Simulation summary

With DFT (r2SCAN), we obtain for Ga on the Hg site (site 2 of 2) in Cd4Hg2Se5Te [P3m1, no. 156] (1 of 6 replaced) (remark: doubtful: the moment doesn't fit the electron count, so bands are partly filled on this k-mesh) a total magnetization of the cell of 0.556 Bohr magnetons and a highest spin moment of any atom of 0.047 Bohr magnetons.

With SCAN+rVV10, we obtain for Ag on the Nb site in layered LiNbO2 (1 of 8 replaced) a total magnetization of the cell of 2 Bohr magnetons and a highest spin moment of any atom of 0.374 Bohr magnetons.